Computed values

| Crystal | Space group | Method | Interband ε2 (0.5 eV) | Interband ε2 (0.75 eV) | Interband ε2 (1 eV) | Interband ε2 (1.25 eV) | Interband ε2 (1.5 eV) | Interband ε2 (2 eV) |
|---|---|---|---|---|---|---|---|---|
| Ca₃Mg₂In₃ intermetallic | Immm, orthorhombic | r2SCAN | 31 | 62 | 36 | 28 | 28 | 23 |
| inverse Heusler Fe₂CoAl | - | r2SCAN | 21 | 9.4 | 4.9 | 7.4 | 26 | 20 |